DFT results

Ni2AuZn in Pmmn by PBEsol -> bulk modulus B 184 GPa
potassium monophosphide (KP) in P2_12_12_1, (100) surface, 15.0-Å-thick slab by PBEsol+D3(BJ) -> E_vac − E_CBM 2.41 eV